Calculated properties

Crystal, Symmetry, Theory, Bulk elastic modulus [GPa], measured
orthorhombic HfSi, "Cmcm, No. 63", DFT (PBEsol), 163, -
tetragonal CaCu2InS4, "I-42m, No. 121", HSE06 hybrid DFT, 62, -
orthorhombic Eu2BiSb2, "Immm, No. 71", r2SCAN meta-GGA, 45, -
TaAu3Al2, P4/mmm, SevenNet-0 (machine-learned potential), 132, -
Hg2SbI2, P-1, rVV10, 18, -
CaMnBr6, C2, rVV10, 15, -
rhombohedral Au2AgSi, "R-3m, No. 166", DFT (PBEsol), 129, -
rhombohedral BaPtGa2, "R-3m, No. 166", DFT (PBEsol), 67, -
tetragonal Ca4CdAs, "P4/mmm, No. 123", DFT (PBEsol), 32, -
ScPt5Si, P4/mmm, PET-MAD-S 1.6 (machine-learned potential), 185, -
tetragonal LuRhAu2, "P4/mmm, No. 123", HSE06 hybrid DFT, 147, -
hexagonal MgRh6Si4, "P-6m2, No. 187", PET-MAD-S 1.6 (machine-learned potential), 193, -
Sc4Ga3N7, Immm, DFT (PBEsol), 215, -
B1 LaP, -, r2SCAN meta-GGA, 76, bulk modulus = 67 GPa
monoclinic BiSbSTe2, "Cm, No. 8", PET-OMAD-S+D3(BJ) (machine-learned potential), 47, -
tetragonal LuMgTi4Co6, "I4/mmm, No. 139", DFT (PBEsol), 150, -